compound  space group  functional  result
monoclinic BaTa12S16  No. 8  r2SCAN meta-GGA  number of electrons in occupied 5p states per Ba atom 6.0; Ba 5p-band center vs. EF (occupied states) -14.87 eV; number of electrons in occupied 5d states per Ta atom 4.1; Ta 5d-band center vs. EF (occupied states) -3.43 eV; number of electrons in occupied 3p states per S atom 4.5; S 3p-band center vs. EF (occupied states) -5.16 eV
orthorhombic Ca2AuN  No. 63  r2SCAN meta-GGA  number of electrons in occupied 5d states per Au atom 9.9; Au 5d-band center vs. EF (occupied states) -4.17 eV; number of electrons in occupied 2p states per N atom 4.8; N 2p-band center vs. EF (occupied states) -1.26 eV
monoclinic Rb2U3Po6  No. 12  r²SCAN+rVV10  number of electrons in occupied 6p states per Po atom 4.5; Po 6p-band center vs. EF (occupied states) -2.27 eV
tetragonal SrScIn2  No. 123  r2SCAN meta-GGA  number of electrons in occupied 3d states per Sc atom 1.8; Sc 3d-band center vs. EF (occupied states) -1.64 eV; number of electrons in occupied 5s states per In atom 1.4; In 5s-band center vs. EF (occupied states) -5.58 eV; number of electrons in occupied 5p states per In atom 2.6; In 5p-band center vs. EF (occupied states) -2.04 eV
rhombohedral Cs8OI3Br3  No. 166  r²SCAN+rVV10  number of electrons in occupied 5p states per Cs atom 6.0; occupied Cs 5p band center relative to the valence band maximum -8.68 eV; number of electrons in occupied 2p states per O atom 5.4; occupied O 2p band center relative to the valence band maximum 0.00 eV; number of electrons in occupied 5p states per I atom 5.8; occupied I 5p band center relative to the valence band maximum -2.27 eV
Sr2SeO5  I4mm  r2SCAN meta-GGA  number of electrons in occupied 4p states per Se atom 1.4; occupied Se 4p band center relative to the valence band maximum -5.71 eV; number of electrons in occupied 2p states per O atom 5.0; occupied O 2p band center relative to the valence band maximum -2.29 eV
rhombohedral TlAgPb2Cl6  No. 146  r²SCAN+rVV10  number of electrons in occupied 6s states per Tl atom 2.0; occupied Tl 6s band center relative to the valence band maximum -3.21 eV; number of electrons in occupied 6p states per Tl atom 0.7; number of electrons in occupied 4d states per Ag atom 9.9; occupied Ag 4d band center relative to the valence band maximum -1.30 eV; number of electrons in occupied 6s states per Pb atom 2.0
Cu3SeAt  Cm  r²SCAN+rVV10  number of electrons in occupied 3d states per Cu atom 9.8; occupied Cu 3d band center relative to the valence band maximum -2.89 eV; number of electrons in occupied 4p states per Se atom 4.8; occupied Se 4p band center relative to the valence band maximum -4.51 eV; number of electrons in occupied 6p states per At atom 5.3; occupied At 6p band center relative to the valence band maximum -3.41 eV
tetragonal Mg4Au3Ga  No. 123  r2SCAN meta-GGA  number of electrons in occupied 5d states per Au atom 9.8; Au 5d-band center vs. EF (occupied states) -5.13 eV; number of electrons in occupied 4s states per Ga atom 1.6; Ga 4s-band center vs. EF (occupied states) -6.05 eV; number of electrons in occupied 4p states per Ga atom 2.9; Ga 4p-band center vs. EF (occupied states) -3.02 eV
Ca6RhGa2  P-62m  r2SCAN meta-GGA  number of electrons in occupied 4d states per Rh atom 9.1; Rh 4d-band center vs. EF (occupied states) -1.98 eV; number of electrons in occupied 4s states per Ga atom 1.7; Ga 4s-band center vs. EF (occupied states) -5.69 eV; number of electrons in occupied 4p states per Ga atom 3.3; Ga 4p-band center vs. EF (occupied states) -1.10 eV
monoclinic Ti8ON3  No. 12  r2SCAN meta-GGA  number of electrons in occupied 3d states per Ti atom 2.7; Ti 3d-band center vs. EF (occupied states) -1.80 eV; number of electrons in occupied 2p states per O atom 4.9; O 2p-band center vs. EF (occupied states) -7.32 eV; number of electrons in occupied 2p states per N atom 4.2; N 2p-band center vs. EF (occupied states) -5.19 eV
MoCoIr2  Cmcm  r2SCAN meta-GGA  number of electrons in occupied 4d states per Mo atom 5.2; Mo 4d-band center vs. EF (occupied states) -3.62 eV; number of electrons in occupied 3d states per Co atom 7.7; Co 3d-band center vs. EF (occupied states) -2.67 eV; number of electrons in occupied 5d states per Ir atom 7.9; Ir 5d-band center vs. EF (occupied states) -3.84 eV